DFT results

Within RPBE//r2SCAN+rVV10, the reaction Zr* + 4 F* + 3 H(Me2amd)(g) → Zr vacancy + ZrF(Me2amd)3(g) + 3 HF(g) (Me2amd = N,N'-dimethylacetamidinate) at a top Zr atom (originally bonded to 6 F; already out on the surface, 6.4 Å from its lattice site) on surface-fluorinated monoclinic ZrO2(-111) (F coverage: 18.0 atoms/nm²) (in a rebuilt form of the surface, 1.33 nm² cell) (remark: r2SCAN+rVV10 missed its lab check on which materials etch; the surface has many rebuilt forms, and lower ones may exist; the surface is metastable, as it has a lower form) is found to have an overall reaction energy per atom removed of 3.51 eV.